Within LDA, tetragonal Mg2 O3 Zn1 in I4/mmm, #139 ([001]–[110] shear strain: +1.5%) is found to have a strain-induced change in total energy of 0.840 meV atom⁻¹ and a σ_shear of 1.922 GPa.
cubic La1 Mg1 Mo1 O6 Rb1 in F4̄3m, #216 was studied in HSE06@PBE, where its calculated electronic band gap equals 3.84 eV.
Within LDA, rhombohedral As2 Cu3 K3 in R3̄m, #166 is found to have an average volume per atom of 22.4 Å³ per atom.
trigonal ordered Mg₀.₃₇₅Zn₀.₆₂₅S₀.₈₇₅Se₀.₁₂₅ in P3m1, #156 (-2% isotropic strain within the (112̄0) plane) was studied in PBEsol, where its lattice strain Δd/d0 of the (112̄0) planes equals 2.013 %.
orthorhombic O8 Ta2 Ti1 V1 in Imm2, #44 was studied in PET-OMat-S (machine-learned potential), where its average volume per atom equals 11.6 Å³ per atom.
Within PBEsol, cubic Ca1 Fe1 H6 Mg1 in F4̄3m, #216 (+0.75% isotropic strain within the (110) plane) is found to have an average volume per atom of 8.3 Å³ per atom.
Within r²SCAN, a nanosheet of tantalum disulphide (TaS₂) (at the lattice parameters of TaSe₂) is found to have a WF of 6.15 eV.
tetragonal Ba2 O6 Sn1 Ti1 in P4/mmm, #123 (uniaxially strained by +2.4% along [001]) was studied in PBE, where its average volume per atom equals 14.0 Å³ per atom.